{"compound": "SmNi4Si", "space_group": "Cmmm", "method": "r2SCAN", "median phonon energy weighted by contribution to the resistivity at 77 K [meV]": 17}
{"compound": "TaO", "space_group": "Pm-3m", "method": "PBEsol+SOC", "median phonon energy weighted by contribution to the resistivity at 77 K [meV]": 16}
{"compound": "rhombohedral Pd3Te2 (palladium telluride)", "space_group": "R32", "method": "r2SCAN", "median phonon energy weighted by contribution to the resistivity at 77 K [meV]": 11}
{"compound": "rock-salt ScS", "method": "r2SCAN", "median phonon energy weighted by contribution to the resistivity at 77 K [meV]": 14}
{"compound": "tetragonal Ta2Ge (tantalum germanide)", "space_group": "I4/mcm", "method": "r2SCAN", "median phonon energy weighted by contribution to the resistivity at 77 K [meV]": 11}
{"compound": "hexagonal SrZnSi (strontium zinc silicide)", "space_group": "P63/mmc", "method": "r2SCAN", "median phonon energy weighted by contribution to the resistivity at 77 K [meV]": 19}
{"compound": "tetragonal intermetallic BaRhPdSn2", "space_group": "P4/nmm", "method": "r2SCAN", "median phonon energy weighted by contribution to the resistivity at 77 K [meV]": 8.6}
{"compound": "trigonal Ti3TaAl2C2 (titanium tantalum aluminum carbide)", "space_group": "P3m1", "method": "r2SCAN", "median phonon energy weighted by contribution to the resistivity at 77 K [meV]": 22}
{"compound": "tetragonal intermetallic Pt2RhSn", "space_group": "P4/mmm", "method": "PBEsol+SOC", "median phonon energy weighted by contribution to the resistivity at 77 K [meV]": 12}
{"compound": "ScNi3Ga2", "space_group": "P63/mmc", "method": "r2SCAN", "median phonon energy weighted by contribution to the resistivity at 77 K [meV]": 15}
{"compound": "cubic Pd3Te4 (palladium telluride)", "space_group": "Fd-3m", "method": "r2SCAN", "median phonon energy weighted by contribution to the resistivity at 77 K [meV]": 9.3}
{"compound": "tetragonal intermetallic Mg2RhAu", "space_group": "P4/mmm", "method": "r2SCAN", "median phonon energy weighted by contribution to the resistivity at 77 K [meV]": 8.8}
{"compound": "orthorhombic Zr2Ni3P3 (zirconium nickel phosphide)", "space_group": "Pnma", "method": "PBEsol", "median phonon energy weighted by contribution to the resistivity at 77 K [meV]": 18}
{"compound": "tetragonal intermetallic Zr2Cd", "space_group": "I4/mmm", "method": "r2SCAN", "median phonon energy weighted by contribution to the resistivity at 77 K [meV]": 13}
{"compound": "hexagonal intermetallic LuPtIn", "space_group": "P-62m", "method": "r2SCAN", "median phonon energy weighted by contribution to the resistivity at 77 K [meV]": 9.8}
{"compound": "WC-type VN", "method": "r2SCAN", "median phonon energy weighted by contribution to the resistivity at 77 K [meV]": 20}
{"compound": "orthorhombic Ba2IrO3 (barium iridium oxide)", "space_group": "Immm", "method": "PBEsol+SOC", "median phonon energy weighted by contribution to the resistivity at 77 K [meV]": 13}
{"compound": "rhombohedral Zr2Al4C5 (zirconium aluminum carbide)", "space_group": "R-3m", "method": "r2SCAN", "median phonon energy weighted by contribution to the resistivity at 77 K [meV]": 20}
{"compound": "Zr5Sb3As", "space_group": "P63/mcm", "method": "PBEsol+SOC", "median phonon energy weighted by contribution to the resistivity at 77 K [meV]": 14}
{"compound": "hexagonal Rh6Sn5B2 (rhodium tin boride)", "space_group": "P-62m", "method": "PBEsol+SOC", "median phonon energy weighted by contribution to the resistivity at 77 K [meV]": 14}
{"compound": "tetragonal intermetallic ScSn2", "space_group": "I41/amd", "method": "r2SCAN", "median phonon energy weighted by contribution to the resistivity at 77 K [meV]": 10}
{"compound": "orthorhombic intermetallic TbNiAl2", "space_group": "Cmcm", "method": "r2SCAN", "median phonon energy weighted by contribution to the resistivity at 77 K [meV]": 12}
{"compound": "Sn5Te6", "space_group": "R-3m", "method": "r2SCAN", "median phonon energy weighted by contribution to the resistivity at 77 K [meV]": 7.1}
{"compound": "orthorhombic intermetallic ZrRh", "space_group": "Pnma", "method": "r2SCAN", "median phonon energy weighted by contribution to the resistivity at 77 K [meV]": 12}